Computed values

HSE06 on r2SCAN geometries gives a Zn atom (bonded to 4 O; 2.90 Å from the defect) at an O vacancy holding two H (charge +2; as one H on metal and a hydroxyl; the missing O was bonded to 1 In, 1 Ga and 1 Zn; nearest metals In at 2.0 Å, Ga at 2.0 Å, Zn at 2.5 Å, Zn at 2.9 Å and Ga at 2.9 Å) in a-InGaZnO₄ cooled at a rate of 3 × 10¹² K/s (remark: such values missed their lab check; a learned potential made the glass) a ⁶⁷Zn NMR quadrupolar coupling parameter C_Q of 25.7 MHz.